Computed values

Li4Mo5O10 (lithium molybdenum oxide) (P-1, triclinic) was studied in r2SCAN+U (remark: the magnetic order is undecided), where its maximum on-site magnetic moment equals 1.64 Bohr magnetons, its μ_0M equals 0.11 T and its ferromagnetic stabilization energy relative to the lowest competing magnetic order equals -182 meV per magnetic atom. Within r2SCAN, Be16Al2Si2C11 (P-3m1, trigonal) is found to have a V/N of 8 Å³ per atom.